{"formula": "silicon carbide", "sg": "No. 216", "case": "ISF lying in the (111) plane, in-plane biaxial strain of +2% (positive = tensile), periodic array with 50 Å spacing", "xc": "HSE06 on r²SCAN geometries", "remark": "not checked against measurements", "computed E_g without the fault [eV]": 2.111}